With ωB97M-V//ωB97X-D3(BJ), we obtain for gaseous RhF2Cl (name: chlorodifluororhodium) (remark: a ground state's spin is unsure) a Rh 4d AO contribution to the excess-electron MO (optimized anion) of 74 %, a F 2p AO contribution to the excess-electron MO (optimized anion) of 14 %, a Cl 3p AO contribution to the excess-electron MO (optimized anion) of 10 % and an excess-electron orbital RMS radius (optimised anion) of 1.4 angstrom.
Calculations on gaseous Rh(CO)2 (name: dicarbonylrhodium) with ωB97M-V//ωB97X-D3(BJ) yield a Rh 4d AO contribution to the excess-electron MO (optimized anion) of 71 %, a Rh 5s AO contribution to the excess-electron MO (optimized anion) of 25 % and an excess-electron orbital RMS radius (optimised anion) of 1.4 angstrom.
With ωB97M-V//ωB97X-D3(BJ), we obtain for gaseous Rh(Me-amd)(C2H4)2 (name: (N,N'-dimethylacetamidinato)bis(ethylene)rhodium) a Rh 4d AO contribution to the excess-electron MO (optimized anion) of 65 %, a N 2p AO contribution to the excess-electron MO (optimized anion) of 12 %, a C 2p AO contribution to the excess-electron MO (optimized anion) of 9 %, a Rh 5s AO contribution to the excess-electron MO (optimized anion) of 5 %, a N 2s AO contribution to the excess-electron MO (optimized anion) of 4 % and an excess-electron orbital RMS radius (optimised anion) of 1.6 angstrom.
With ωB97M-V//ωB97X-D3(BJ), we obtain for gaseous RhCl2(NH2) (name: amidodichlororhodium) a Rh 4d AO contribution to the excess-electron MO (optimized anion) of 78 %, a Cl 3p AO contribution to the excess-electron MO (optimized anion) of 21 % and an excess-electron orbital RMS radius (optimised anion) of 1.5 angstrom.
Calculations on gaseous RhS2 (name: rhodium disulfide) with ωB97M-V//ωB97X-D3(BJ) (remark: a ground state's spin is unsure; spin-contaminated; lacks the spin-orbit correction) yield a Rh 4d AO contribution to the excess-electron MO (optimized anion) of 42 %, a S 3p AO contribution to the excess-electron MO (optimized anion) of 36 %, a Rh 5s AO contribution to the excess-electron MO (optimized anion) of 20 % and an excess-electron orbital RMS radius (optimised anion) of 1.9 angstrom.
With ωB97M-V//ωB97X-D3(BJ), we obtain for gaseous RhBr (name: rhodium monobromide) a Rh 4d AO contribution to the excess-electron MO (optimized anion) of 50 %, a Rh 5s AO contribution to the excess-electron MO (optimized anion) of 47 % and an excess-electron orbital RMS radius (optimised anion) of 1.8 angstrom.
Calculations on gaseous RhBr3 (name: rhodium tribromide) with ωB97M-V//ωB97X-D3(BJ) (remark: a ground state's spin is unsure) yield a Rh 4d AO contribution to the excess-electron MO (optimized anion) of 72 %, a Br 4p AO contribution to the excess-electron MO (optimized anion) of 28 % and an excess-electron orbital RMS radius (optimised anion) of 1.7 angstrom.
With ωB97M-V//ωB97X-D3(BJ), we obtain for gaseous Rh(Me-amd)(cod) (name: (1,5-cyclooctadiene)(N,N'-dimethylacetamidinato)rhodium) (remark: the ion is at best metastable) a Rh 4d AO contribution to the excess-electron MO (optimized anion) of 44 %, a C 2p AO contribution to the excess-electron MO (optimized anion) of 40 %, a fraction of the relaxed anion's excess-electron orbital outside the occupied free-atom shells of 6 % and an excess-electron orbital RMS radius (optimised anion) of 2.0 angstrom.
With ωB97M-V//ωB97X-D3(BJ), we obtain for gaseous RhCp(CO)(PMe3) (name: carbonyl(cyclopentadienyl)(trimethylphosphine)rhodium) (remark: the ion is at best metastable) a Rh 4d AO contribution to the excess-electron MO (optimized anion) of 37 %, a C 2p AO contribution to the excess-electron MO (optimized anion) of 30 %, a P 3p AO contribution to the excess-electron MO (optimized anion) of 8 %, a C 2s AO contribution to the excess-electron MO (optimized anion) of 5 %, a P 3s AO contribution to the excess-electron MO (optimized anion) of 5 % and an O 2p AO contribution to the excess-electron MO (optimized anion) of 5 %.
With ωB97M-V//ωB97X-D3(BJ), we obtain for gaseous RhCl4 (name: rhodium tetrachloride) a Rh 4d AO contribution to the excess-electron MO (optimized anion) of 60 %, a Cl 3p AO contribution to the excess-electron MO (optimized anion) of 40 % and an excess-electron orbital RMS radius (optimised anion) of 1.8 angstrom.
With ωB97M-V//ωB97X-D3(BJ), we obtain for gaseous Rh(C4H6) (name: (butadiene)rhodium) (remark: a ground state's spin is unsure) a Rh 4d AO contribution to the excess-electron MO (optimized anion) of 63 %, a C 2p AO contribution to the excess-electron MO (optimized anion) of 28 %, a fraction of the relaxed anion's excess-electron orbital outside the occupied free-atom shells of 6 % and an excess-electron orbital RMS radius (optimised anion) of 1.8 angstrom.
Calculations on gaseous Rh(NH2)(chd) (name: amido(1,3-cyclohexadiene)rhodium) with ωB97M-V//ωB97X-D3(BJ) yield a Rh 4d AO contribution to the excess-electron MO (optimized anion) of 50 %, a C 2p AO contribution to the excess-electron MO (optimized anion) of 31 %, a Rh 5s AO contribution to the excess-electron MO (optimized anion) of 7 %, a fraction of the relaxed anion's excess-electron orbital outside the occupied free-atom shells of 5 % and an excess-electron orbital RMS radius (optimised anion) of 1.9 angstrom.